{"compound": "clean TiN (100) facet", "system": "MoOCl4 adsorbed on a full inhibitor layer of butanal (bound by butanal → C4H7O* + ½ H2; 5.6 per nm²), less one molecule per cell,, surface cell area 1.78 nm², p = 10 Pa", "method": "transition-state theory on optB88-vdW//r²SCAN+rVV10", "remark": "not checked against measurements; its electronic state is in doubt; the adsorbed precursor is ionized, so this holds only at about one per cell; with estimated vibrations", "base-10 logarithm of the equilibrium fractional coverage of the intact adsorbate at 400 °C, without reactions": -1.1}
{"compound": "bare Ru(0001)", "system": "HfI4 adsorbed on a full inhibitor layer of pyridine (bound by pyridine → pyridine*; 2.5 per nm²), 1.57 nm² cell, gas at 10 Pa", "method": "transition-state theory on optB88-vdW//r²SCAN+rVV10", "remark": "not checked against measurements; with estimated vibrations", "base-10 logarithm of the equilibrium fractional coverage of the intact adsorbate at 250 °C, without reactions": -7.6}
{"compound": "amorphous SiO2 with 4.1 OH per nm²", "system": "tetrakis(dimethylamido)hafnium adsorbed on a full inhibitor layer of bis(dimethylamino)dimethylsilane (bound by SiMe2(NMe2)2 + H* → SiC4H12N* + C2H7N; 2.1 per nm²), 1.45 nm² cell, gas at 10 Pa", "method": "transition-state theory on HSE06-D3(BJ)//r²SCAN+rVV10", "remark": "not checked against measurements; one patch of a glass that a learned potential made; the slab has a lower form; with estimated vibrations", "base-10 logarithm of the equilibrium fractional coverage of the intact adsorbate at 250 °C, without reactions": -8.8}
{"compound": "m-ZrO2(-111) hydroxylated with 4.5 bridging OH nm⁻²", "system": "tetrakis(dimethylamido)hafnium adsorbed on a full inhibitor layer of butylphosphonic acid (bound by BuPO3H2 + OH* → PC4H10O3* + H2O; 4.5 per nm²), less one molecule per cell,, surface cell area 1.33 nm², p = 10 Pa", "method": "transition-state theory on rev-vdW-DF2//r²SCAN+rVV10", "remark": "not checked against measurements; the reference layer relaxed to a lower form; with estimated vibrations", "base-10 logarithm of the equilibrium fractional coverage of the intact adsorbate at 250 °C, without reactions": -8.5}
{"compound": "NH2/NH-terminated amorphous Si3N4 (4.3 NH2/nm², 4.3 NH/nm²)", "system": "tricarbonyl(trimethylenemethane)ruthenium adsorbed on a full inhibitor layer of acetic acid (bound by AcOH + NH2* → C2H3O2* + NH3; 4.3 per nm²), less one molecule per cell,, surface cell area 1.16 nm², p = 10 Pa", "method": "transition-state theory on optB88-vdW//r²SCAN+rVV10", "remark": "not checked against measurements; one patch of a glass that a learned potential made; the slab has a lower form; with estimated vibrations", "base-10 logarithm of the equilibrium fractional coverage of the intact adsorbate at 250 °C, without reactions": -6.4}
{"compound": "clean W(110)", "system": "(cyclopentadienyl)tris(dimethylamido)hafnium adsorbed on a full inhibitor layer of octylphosphonic acid (bound by OctPO3H2 → PC8H18O3* + ½ H2; 5.4 per nm²), less one molecule per cell,, surface cell area 1.48 nm², p = 10 Pa", "method": "transition-state theory on rev-vdW-DF2//r²SCAN+rVV10", "remark": "not checked against measurements; the reference layer relaxed to a lower form; with estimated vibrations", "base-10 logarithm of the equilibrium fractional coverage of the intact adsorbate at 250 °C, without reactions": -10.2}
{"compound": "amorphous Al2O3 with 7.2 OH per nm²", "system": "trimethylaluminium adsorbed on a full inhibitor layer of bis(dimethylamino)dimethylsilane (bound by SiMe2(NMe2)2 + H* → SiC4H12N* + C2H7N; 1.8 per nm²), less one molecule per cell,, 1.11 nm² cell, gas at 10 Pa", "method": "transition-state theory on rev-vdW-DF2//r²SCAN+rVV10", "remark": "not checked against measurements; one patch of a glass that a learned potential made; the slab has a lower form; with estimated vibrations", "base-10 logarithm of the equilibrium fractional coverage of the intact adsorbate at 250 °C, without reactions": -0.5}
{"compound": "amorphous HfO2 with 6.7 OH per 100 Å² of surface", "system": "trichloro(cyclopentadienyl)hafnium adsorbed on a full inhibitor layer of bis(dimethylamino)dimethylsilane (bound by SiMe2(NMe2)2 + H* → SiC4H12N* + C2H7N; 1.7 per nm²), surface cell area 1.19 nm², p = 10 Pa", "method": "transition-state theory on rev-vdW-DF2//r²SCAN+rVV10", "remark": "not checked against measurements; one patch of a glass that a learned potential made; with estimated vibrations", "base-10 logarithm of the equilibrium fractional coverage of the intact adsorbate at 250 °C, without reactions": -10.0}
{"compound": "clean Cu(111)", "system": "tetrakis(dimethylamido)hafnium adsorbed on a full inhibitor layer of iodoethane (bound by EtI → C2H5* + I*; 2.7 per nm²), surface cell area 1.48 nm², p = 10 Pa", "method": "transition-state theory on rev-vdW-DF2//r²SCAN+rVV10", "remark": "not checked against measurements; with estimated vibrations", "base-10 logarithm of the equilibrium fractional coverage of the intact adsorbate at 250 °C, without reactions": -10.0}
{"compound": "a-WO3 surface (4.1 OH nm⁻²) representing the native oxide of tungsten", "system": "tetrakis(dimethylamido)hafnium adsorbed on a full inhibitor layer of acetic acid (bound by AcOH + OH* → C2H3O2* + H2O; 3.4 per nm²), less one molecule per cell,, surface cell area 1.46 nm², p = 10 Pa", "method": "transition-state theory on HSE06-D3(BJ)//r²SCAN+rVV10", "remark": "not checked against measurements; one patch of a glass that a learned potential made; with estimated vibrations", "base-10 logarithm of the equilibrium fractional coverage of the intact adsorbate at 250 °C, without reactions": -5.3}
{"compound": "clean Mo(110)", "system": "tetrakis(dimethylamido)molybdenum adsorbed on a full inhibitor layer of aniline (bound by aniline → C6H6N* + ½ H2; 2.6 per nm²), surface cell area 1.54 nm², p = 10 Pa", "method": "transition-state theory on optB88-vdW//r²SCAN+rVV10", "remark": "not checked against measurements; with estimated vibrations", "base-10 logarithm of the equilibrium fractional coverage of the intact adsorbate at 250 °C, without reactions": -6.9}